Computed values

formula & case & functional & remark & result \\
\hline
unsupported (0001) nanosheet of 2 cation layers taken from the wurtzite polymorph of AlN (P6_3mc) & 2×2 cell, with 3 × (OH⁻ added on the positive face and H⁺ added on the negative face) per 33 Å² cell, faces named by its polarization as cut & r2SCAN on r2SCAN+rVV10 geometries & not checked against measurements; the film left that phase as it relaxed, and what it became depends on the search; the phase may yet survive in DFT & slab energy in excess of the bulk crystal and free H2O at 0 K, divided by the total area of both surfaces -0.254 J/m²; relative energy (bulk P63mc wurtzite plus free H2O at 0 K set to zero) -132.1 meV per cation \\
unsupported (10-10) nanosheet of 6 cation layers taken from the wurtzite polymorph of ZnO (P6_3mc) & (2×1) surface cell of 34 Å², 2 NH3 adsorbed per side & r2SCAN+rVV10 & not checked against measurements; sensitive to the arrangement of H & unsigned vacuum potential jump ΔV_vac between opposite faces 0.01 eV; ionization energy shift with respect to the bare film (referenced to the bulk band edge, average of both faces) -1.73 eV \\